Computed values

crystal & case & functional & remark & ΔE$_{rxn}$ (separated reactants → adsorbed products) [eV] \\
\hline
bare Mo(110) & reaction Ru(tmm)(CO)3 → C7H5O3Ru* + H* (by C-H scission; Ru(tmm)(CO)3 = tricarbonyl(trimethylenemethane)ruthenium) at a full inhibitor layer of butanal (bound by butanal → C4H7O* + ½ H2; 5.9 per nm²), less one molecule per cell,, 1.54 nm² cell & r²SCAN+rVV10 & not checked against measurements; the inhibitors move aside, over an unknown barrier & -0.25 \\
bare Ru(0001) & reaction RuO4 → RuO3* + O* at a full inhibitor layer of methanesulfonic acid (bound by MeSO3H → CH3SO3* + ½ H2; 5.7 per nm²), less one molecule per cell,, 1.57 nm² cell & r²SCAN+rVV10 & not checked against measurements; the inhibitors move aside, over an unknown barrier & -3.02 \\